Task: estimate the AM05 result for rhombohedral Mg₂AsF in R3̄m, #166 (under 10 GPa).
Answer: calculated min. direct gap 1.719 eV

Task: estimate the DFT (r2SCAN) result for orthorhombic CdHgZnTe₃ in Imm2, #44.
Answer: maximum first-shell bond length around tellurium 2.833 Å

Task: estimate the GW (G0W0@PBE) result for hexagonal WO₂ in P6₃/mmc, #194.
Answer: calculated bandgap energy 1.59 eV

Q: What does DFT (PBEsol) give for GeSi4C5 in I-4?
A: The E_f is -0.14 eV per atom.

Q: What does PET-OMat-S (machine-learned potential) give for monoclinic ordered Sn₀.₁₈₇₅Si₀.₃₁₂₅Ge₀.₅ in Cm, #8 (ordered Cm structure with 50% unlike-atom pairs)?
A: The Debye temperature (elastic) is 334.4 K.

Q: What does PBE+D3 give for MgSb2 in P21/m?
A: The calculated bandgap energy is 0.00 eV.

Q: What does DFT (PBEsol) give for tetragonal In₂Fe₂CSe in P4mm, #99 (+0.8% equibiaxial strain in (001))?
A: The ε_⊥ (normal to the (001) plane) is -0.898 %.

Q: What does SevenNet-l3i5+D3(BJ) (machine-learned potential) give for a 2D sheet of ordered InSe₀.₅S₀.₅?
A: The lowest ω_opt(Γ) (< 0 if imaginary) is 28.83 cm^-1.

Task: estimate the DFT (LDA) result for a 2D sheet of Sn₂W₂S₄Te₃Se (remark: doubtful: it includes the strain energy of another functional's geometry).
Answer: E_f -0.18 eV per atom

Task: estimate the revPBE result for hexagonal SnSi₂ in P6/mmm, #191 (under 3 GPa) (remark: doubtful: it includes the strain energy of another functional's geometry).
Answer: ΔH relative to Imma 243.2 meV atom⁻¹

Q: What does HSE06@PBE give for cubic MgSnO₃ in Pm3̄m, #221?
A: The calculated min. direct gap is 3.511 eV.

Q: What does PBE+U give for orthorhombic RbMn₃F₁₀ in Pmma, #51?
A: The lattice parameter a is 7.736 Å, the unit-cell edge length b is 7.287 Å and the length of lattice vector c is 6.995 Å.

Task: estimate the DFT (PBEsol) result for monoclinic CdIn₂SnSb₄ in Cm, #8 (+0.75% equibiaxial strain in (001)).
Answer: maximum first-shell bond length around cadmium 2.850 Å and ε_⊥ (normal to the (001) plane) -0.767 %

Q: What does DFT (PBE) give for Ge3Si3N8 in R-3m (+1.5% biaxial strain in the (0001) plane)?
A: The effective mass of electrons is 0.28 m0.

Q: What does PET-MAD-S 1.6 (machine-learned potential) give for WSn2TaS8 in P3m1 (remark: doubtful: it includes the strain energy of another functional's geometry)?
A: The E_f is -0.56 eV per atom.

Q: What does PBE+D3(BJ) give for 2H-CuInO₂ (+3.6% equibiaxial strain in (0001))?
A: The strain energy is 18.25 meV atom⁻¹ and the direction-averaged in-plane stress σ_ip (positive for tension) is 5.468 GPa.

Task: estimate the DFT (LDA) result for monoclinic La₂ScAlO₆ in C2/m, #12 (-1.5% equibiaxial strain in (100)) (remark: doubtful).
Answer: hole effective mass (harmonic mean over directions) 1.391 m0

Q: What does DFT (PBEsol) give for trigonal Zr₃Si₃N₈ in P31c, #159?
A: The atomic volume is 13.5 Å3/atom.

Q: What does DFT (r2SCAN) give for HgTe in P3221?
A: The lowest ω_opt(Γ) (< 0 if imaginary) is 19.59 cm^-1.

Q: What does r²SCAN+rVV10 give for rhombohedral NbTe₂ in R3m, #160 (at the lattice parameters of MoTe₂)?
A: The DOS near E_F (about ±0.2 eV) is 0.977 states/eV per atom and the mean Fermi velocity ⟨v_F⟩ is 2.341 10⁵ m/s.

Task: estimate the DFT (PBEsol) result for tetragonal GeSb₂Te₄ in I4̄m2, #119.
Answer: atomic volume 31.9 Å3/atom

Task: estimate the WC result for monoclinic KNaCr₂Se₄ in C2/m, #12 (ferromagnetic) (remark: doubtful).
Answer: hole effective mass (harmonic mean over directions) 2.341 m0

Task: estimate the Stillinger-Weber (force field) result for monoclinic Cd₂Zn₈S₈TeSe in Pm, #6 (uniaxial [100] strain of -0.75%).
Answer: strain energy 0.390 meV atom⁻¹ and uniaxial stress (tension positive) -0.758 GPa

Q: What does SevenNet-l3i5+D3(BJ) (machine-learned potential) give for rhombohedral Li₃AgH₄ in R3̄m, #166?
A: The lowest ω_opt(Γ) (< 0 if imaginary) is -298.1 cm^-1.